Crystal & Space group & Case & Method & Remark & Highest Γ-point phonon frequency [1/cm] \\
\hline
Al3BNP3 & Cm & at 6 GPa & MACE-MPA-0 (machine-learned potential) & without LO-TO splitting & 654 \\
CrGa2Se4 & P-3m1 & - & r²SCAN+rVV10 & without LO-TO splitting & 274 \\
Cd2SeTe & I-42d & at 2 GPa & GGA-PBEsol & without LO-TO splitting & 196 \\
GaAl3Sb3As & Pmm2 & (100) plane strained biaxially by +1.5%, remaining dimensions unchanged & HSE & without LO-TO splitting & 340 \\
AuBiOTe & Cmme & at 1.5 GPa & GGA-PBEsol & without LO-TO splitting & 378 \\
CdSiBi2 & I-42d & -1% [100] uniaxial strain & GGA-PBEsol & without LO-TO splitting & 297 \\
Mo2Si & I4/mcm & +1.8% shear, axes [100] and [001] & r²SCAN & without LO-TO splitting & 475 \\
NbMoNiAl & F-43m & - & SOGGA11 & without LO-TO splitting & 270 \\
MgGeAs2 & I-42d & at 3 GPa & PET-OMat-S+D3(BJ) (machine-learned potential) & without LO-TO splitting & 319 \\
TaGeP & P4/nmm & - & HSE & without LO-TO splitting & 372 \\
Hf3TiIr4 & Imm2 & -1% equibiaxial strain in (100) & MACE-MPA-0 (machine-learned potential) & without LO-TO splitting & 223 \\
Ag2PdS2 & Cmc2_1 & with the lattice vectors of Na2PdS2 & r²SCAN & without LO-TO splitting & 316 \\
Si3C & P-3m1 & +2% [11-20] uniaxial strain & r²SCAN & without LO-TO splitting & 741 \\
Mg2PbGeP4 & I-4 & with the lattice vectors of Mg2PbGeAs4 & MACE-MPA-0 (machine-learned potential) & without LO-TO splitting & 275 \\
NbMo4Si & Amm2 & -1% [001] uniaxial strain & PET-OMat-S (machine-learned potential) & without LO-TO splitting & 291 \\
Cu2CdSnSeTe3 & Cm & +1.5% [010] uniaxial strain & GGA-PBEsol & without LO-TO splitting & 201 \\